Calculated properties

Formula	Space group	Case	Method	Frequency at 50% cumulative lattice thermal conductivity [cm^-1]	Frequency at 90% cumulative lattice thermal conductivity [cm^-1]
clinopyroxene NaScGe2O6	-	absolute temperature 600 K	r²SCAN	67	380
tetragonal Ga2 Se1 Si1	I-42d	absolute temperature 300 K	r²SCAN	50	120
orthorhombic Al1 Ba2 S5 Sc1	Cmc2_1	absolute temperature 300 K	r²SCAN+rVV10	43	152
Gd3Y13O24	C2	at 600 K	r²SCAN	57	110
monoclinic Ag2 S4 Tl2 U1	C2/m	absolute temperature 300 K	r²SCAN	28	181
hexagonal Mg3 N2	P6_3/mmc	absolute temperature 600 K	r²SCAN	134	374
Bi2CuO4	P4/ncc	at 300 K	r²SCAN	35	101
rhombohedral ordered CdTe0.5S0.5	R3m	absolute temperature 300 K	r²SCAN+rVV10	28	70